{"formula": "As vacancy close to the In0.5Ga0.5As(110)/Al2O3 interface", "case": "distance into In0.5Ga0.5As from interface 1 of 5.0 Å, interface 1 being the upper (110) face of In0.5Ga0.5As against Al2O3, neighbours 2 Ga + 2 In", "xc": "TASK", "remark": "one site in one model; a metastable level in HSE06; includes a wider rearrangement of the stack; the same calculation in HSE06 missed its lab check", "defect transition level (+1/0) above E_V of In0.5Ga0.5As [eV]": 0.50}